[SCAN+rVV10] Hf2OCl5 (space group I4/mmm, #139) (remark: doubtful: it includes the strain energy of another functional's geometry): energy of formation = -2.20 eV/atom
[MS-B86bl] Ag4CuAuV2Te8 (space group I-4m2) (remark: doubtful: it includes the strain energy of another functional's geometry): energy of formation = -0.22 eV/atom
[vdW-DF3-opt1] Cd2SeTe (space group P4/nmm, #129): energy of formation = -0.35 eV/atom
[PBEsol] BeCdPb2As4 (space group I-4): energy of formation = 0.04 eV/atom
[MACE-MPA-0 (machine-learned potential)] Nb2CSe2 (space group R-3m, #166), initially C2/m (remark: doubtful: it includes the strain energy of another functional's geometry): energy of formation = -0.77 eV/atom
[HSE06] SrPbIn2Al2Te8 (space group P422, #89): energy of formation = -0.72 eV/atom
[PBEsol] BiFe2AlO6 (space group P4/mmm, #123) (remark: doubtful): energy of formation = -1.12 eV/atom
[r2SCAN] Hf3Ni2Si3Ge (space group Cm, #8): energy of formation = -0.74 eV/atom
[HSE06] KGa6 (space group Pm-3m, #221) (remark: doubtful: it includes the strain energy of another functional's geometry): energy of formation = 0.04 eV/atom
[r²SCAN+D3(BJ)] WCu6Ti5 (space group Cmmm, #65): energy of formation = 0.02 eV/atom
[PBEsol] Mg2ZnHgTe4 (space group Amm2): energy of formation = -0.53 eV/atom
[HSE06] LiIn2BiSe2 (space group I-4m2, #119): energy of formation = -0.63 eV/atom
[PBEsol] NbW2Co4 (space group I4mm, #107): energy of formation = 0.17 eV/atom
[r²SCAN+D3(BJ)] V2Pt3S6Se4 (space group P3m1): energy of formation = -0.64 eV/atom
[r2SCAN] Ti5Ir3Ga2 (space group P3m1, #156): energy of formation = -0.37 eV/atom
[LDA] Sr2NaAuO4 (space group P4/mmm, #123): energy of formation = -2.27 eV/atom
[MACE-MPA-0 (machine-learned potential)] Mg3CdSn2S6 (space group P4mm, #99) (remark: doubtful: it includes the strain energy of another functional's geometry): energy of formation = -0.62 eV/atom
[PBEsol+D3] C7H7ClO4 (space group P-1, #2) (remark: doubtful: it includes the strain energy of another functional's geometry): energy of formation = -0.52 eV/atom
[PBEsol] CoIn2GeO6 (space group R3, #146): energy of formation = -1.46 eV/atom
[PBEsol] lanthanum monoantimonide (space group P4/mmm, #123) (remark: doubtful): energy of formation = -1.03 eV/atom; vs experiment: LaSb (NaCl type, Fm-3m): formation enthalpy -70.8 kcal/mol
[HSE06] V7Rh (space group I4/mmm) (remark: doubtful: it includes the strain energy of another functional's geometry): energy of formation = -0.26 eV/atom
[r2SCAN] Fr3Cs2AgSbP (space group R3m, #160): energy of formation = -0.40 eV/atom
[HSE06] Sn3Ge5Se8 (space group Cm) (remark: doubtful: it includes the strain energy of another functional's geometry): energy of formation = -0.23 eV/atom
[PBEsol] V5P6 (space group Cmmm): energy of formation = -0.39 eV/atom